DFT results

| Formula | Symmetry | Method | Result |
|---|---|---|---|
| Zr$_6$Fe$_2$Pd | Immm | r2SCAN meta-GGA | product of resistivity and electron mean free path along the least favourable axis 29.1 ×10⁻¹⁶ Ω m²; transport spin polarisation 10 % |
| BaCuAl | P4/nmm | r2SCAN+rVV10 | product of resistivity and electron mean free path along the least favourable axis 52.7 ×10⁻¹⁶ Ω m²; transport spin polarisation -15 % |
| YScNi$_2$Ga$_2$ | P$\bar{3}$m1 | r2SCAN meta-GGA | product of resistivity and electron mean free path along the least favourable axis 13.3 ×10⁻¹⁶ Ω m² |
| CaPd6Ag6 | Immm | r2SCAN meta-GGA | product of resistivity and electron mean free path along the least favourable axis 18.8 ×10⁻¹⁶ Ω m² |
| Ba$_2$PdAl$_2$ | R$\bar{3}$m | r2SCAN meta-GGA | product of resistivity and electron mean free path along the least favourable axis 50.4 ×10⁻¹⁶ Ω m² |
| Ca$_2$YMgO | P4/mmm | r2SCAN meta-GGA | product of resistivity and electron mean free path along the least favourable axis 41.0 ×10⁻¹⁶ Ω m² |
| Y4As3Te | P63/mmc | r2SCAN+rVV10 | product of resistivity and electron mean free path along the least favourable axis 153 ×10⁻¹⁶ Ω m² |
| YV$_2$Co$_2$ | I4/mmm | r2SCAN meta-GGA | product of resistivity and electron mean free path along the least favourable axis 12.9 ×10⁻¹⁶ Ω m² |